According to PBEsol, Ge1 O4 Sn1 [Cmmm, No. 65] (remark: without LO-TO splitting) has a top optical phonon of 774 cm⁻¹. At the r2SCAN level, Pb1 S1 Sn1 Te1 [Pmmn, No. 59] (remark: without LO-TO splitting) shows a top optical phonon of 168 cm⁻¹.